Computed values

- GeBiGa3Te7 [P3m1], -0.75% biaxial strain in the (0001) plane: DFT-PBEsol (remark: doubtful: the average over energy may be far from the value at the Fermi level itself, and can even change the other way) DOS near EF (about ±0.4 eV) 0.334 states/eV per atom